Simulation summary

Ta3Fe2Ru2 (I4/mmm)
functional: DFT-r2SCAN
bulk modulus: 237 GPa

Bi4 Li1 S7 (C2/m, No. 12)
functional: r2SCAN+rVV10
bulk modulus: 44 GPa

Pd1 Sc1 Si1 (Pnma, No. 62)
functional: DFT-r2SCAN
bulk modulus: 135 GPa

CsCu6O8 (Pmmm)
functional: DFT-r2SCAN
bulk modulus: 62 GPa

Au1 Cu3 O4 (P2/m, No. 10)
functional: DFT-r2SCAN
bulk modulus: 160 GPa

Al2 Co3 O12 Si3 (Ia-3d, No. 230)
functional: r2SCAN+U
bulk modulus: 187 GPa

Bi1 Gd3 O6 (R-3, No. 148)
functional: DFT-r2SCAN
bulk modulus: 104 GPa

As6 Cs2 Te1 (P1, No. 1)
functional: r2SCAN+rVV10
bulk modulus: 10 GPa

Ba13 O48 Ta16 (Fm-3m, No. 225)
functional: DFT-r2SCAN
bulk modulus: 201 GPa

Al3 Co1 Nb2 (Pmna, No. 53)
functional: DFT-r2SCAN
bulk modulus: 165 GPa

As16 Ga2 In12 Li1 Mg1 Mn1 (Fmm2, No. 42)
functional: r2SCAN+rVV10
bulk modulus: 60 GPa

O8 Tl1 V3 (P2/c, No. 13)
functional: r2SCAN+rVV10
bulk modulus: 31 GPa

B9 C2 N9 (Pm, No. 6)
functional: r2SCAN+rVV10
bulk modulus: 148 GPa

Ag1 K2 P1 (Cmcm, No. 63)
functional: r2SCAN+rVV10
bulk modulus: 27 GPa

RbY2InSe4 (R-3m)
functional: r2SCAN+rVV10
bulk modulus: 42 GPa

Zr4CoNi3Ge4 (P-43m)
functional: DFT-r2SCAN
bulk modulus: 147 GPa

half-Heusler zirconium nickel tin (F-43m, No. 216)
functional: r2SCAN+rVV10
bulk modulus: 136 GPa

Sc4 Se5 (I4/m, No. 87)
functional: DFT-r2SCAN
bulk modulus: 71 GPa

Al1 Ga2 Ni2 (P-3m1, No. 164)
functional: DFT-PBEsol
bulk modulus: 143 GPa

indium disilicate (C2/m, No. 12)
functional: r2SCAN+rVV10
bulk modulus: 173 GPa

thallium indium diselenide (R-3m, No. 166)
functional: r2SCAN+rVV10
bulk modulus: 49 GPa

full-Heusler ScCo<sub>2</sub>Si
functional: DFT-r2SCAN
bulk modulus: 163 GPa

Ni1 O6 Sc2 Ti1 (R3, No. 146)
functional: r2SCAN+U
bulk modulus: 196 GPa

Cs2 F4 Sr1 (Pbam, No. 55)
functional: r2SCAN+rVV10
bulk modulus: 31 GPa

Al7 La16 N12 (P-3m1, No. 164)
functional: DFT (LDA)
bulk modulus: 98 GPa

Ag3 Au5 In1 (C2/m, No. 12)
functional: DFT-r2SCAN
bulk modulus: 124 GPa

Nb5C4H (I4/m)
functional: DFT-r2SCAN
bulk modulus: 271 GPa

Mg30 Si1 Te32 (Cm, No. 8)
functional: r2SCAN+rVV10
bulk modulus: 36 GPa

Ag3 Cd2 In13 Ni6 (P3m1, No. 156)
functional: DFT-r2SCAN
bulk modulus: 88 GPa

Pd3 S2 Se6 (R-3, No. 148)
functional: DFT-r2SCAN
bulk modulus: 64 GPa

Cs2GeCl4 (C2/m)
functional: r2SCAN+rVV10
bulk modulus: 15 GPa

ordered Ga<sub>0.5</sub>Al<sub>0.5</sub>Sb (P-4m2, No. 115)
functional: DFT-r2SCAN
bulk modulus: 55 GPa